Simulation summary

Ca₂CoZnO₂S₂ (P3m1); PBEsol+SOC; largest spin moment on one atom: 2.327 μB; largest orbital moment on one atom, in size: 0.141 μB
Cu₂CoGeSe₄ (I-42m); HSE06 (remark: not the ground state); largest spin moment on one atom: 2.516 μB
CrAsSe (Pca2₁), ↑↑↓↓ spin order; LDA+U; largest spin moment on one atom: 3.032 μB; energy relative to the parallel start: 44.96 meV per Cr atom
LaMnSbO₆ (P312), -2% equibiaxial strain in (0001); HSE06; largest spin moment on one atom: 2.736 μB
cobalt(II) niobate (P4₂/mnm); r2SCAN; largest spin moment on one atom: 2.633 μB
Cs₂MnCl₅Br (I4mm), parallel magnetic moments; BLYP; largest spin moment on one atom: 2.924 μB
half-Heusler ErNiSb; HSE06; largest spin moment on one atom: 3.017 μB
Li2MnCl4 (I-4); PBEsol; largest spin moment on one atom: 4.239 μB; shear modulus (Hill average): 5.23 GPa; Young's modulus (Hill average): 14.39 GPa; elastic constant C11: 23.33 GPa; elastic constant C12: 19.88 GPa; elastic constant C13: 16.70 GPa
Sr₂HfIrO₆ (C2/m); HSE06; largest spin moment on one atom: 0.581 μB
Li₅IrO₄ (C2/m); HSE06; largest spin moment on one atom: 1.463 μB
Ag3VF7 (Cm); r2SCAN; largest spin moment on one atom: 0.854 μB
plutonium(III) chloride (P6₃/mmc); HSE06; largest spin moment on one atom: 4.773 μB
OsHBr₂Cl₄ (C2/m), -1% equibiaxial strain in (100); LDA; largest spin moment on one atom: 1.619 μB
VAlF₅ (Immm); r2SCAN; largest spin moment on one atom: 2.717 μB
Sr₂CoN₂O₈ (C2/m), pressure: 4 GPa; r2SCAN; largest spin moment on one atom: 2.602 μB
Mn₃FeNi₄ (I4/mmm); PBEsol; largest spin moment on one atom: 3.264 μB
MnGe4Te5 (I4); r2SCAN (remark: not the ground state); largest spin moment on one atom: 4.566 μB
NiMoF₆ (R-3), uniaxial [0001] strain of -1.2%; LDA+U; largest spin moment on one atom: 1.695 μB
BaVO₃ (Pm-3m), uniaxial [111] strain of +3%; LAK (remark: doubtful); largest spin moment on one atom: 1.074 μB
ZrVSi₂O₇ (C2), (001)-layered antiferromagnetic order; r2SCAN; largest spin moment on one atom: 2.625 μB; energy relative to the ferromagnetic start: -0.38 meV per V atom
CoGeF₄ (C2/c), pressure: 3 GPa; HSE06; largest spin moment on one atom: 2.713 μB
MnPdSeS₃ (Cm), uniaxial [010] strain of -0.8%; M06-SX; largest spin moment on one atom: 3.726 μB
KTiTe₂ (R3m), constrained to the KZrTe₂ lattice; HSE06; largest spin moment on one atom: 0.991 μB
ScTi₂VO₆ (R3), R3 ordered phase, 25% dissimilar pairs; r2SCAN; largest spin moment on one atom: 2.373 μB; energy relative to the R3 order with 100% unlike pairs: -13.79 meV/atom
NaMoIn₂F₆ (Fm-3m); PBEsol+SOC; largest spin moment on one atom: 2.493 μB; largest orbital moment on one atom, in size: 0.077 μB
CsCrSb2S7 (C2), spins 120° spiral; HSE06; largest spin moment on one atom: 2.939 μB; energy relative to the parallel start: -0.358 meV per Cr atom
CrBrI₂ (Amm2); r²SCAN+rVV10 (remark: not the ground state); largest spin moment on one atom: 3.051 μB; energy relative to the Ama2 structure: -0.800 meV/atom
MgMoF6 (P-31c); r2SCAN; largest spin moment on one atom: 1.289 μB
RbGdSeS (P2/m); AM05+U; largest spin moment on one atom: 6.885 μB
Fe₃PtO (Pm-3m), parallel magnetic moments; HSE06; largest spin moment on one atom: 3.277 μB
Ba₃IrO₆ (C2/m), -2.4% equibiaxial strain in (010); vdW-DF-cx; largest spin moment on one atom: 1.428 μB
CaFe₂BiO₆ (R3), ferromagnetic; HSE06; largest spin moment on one atom: 4.015 μB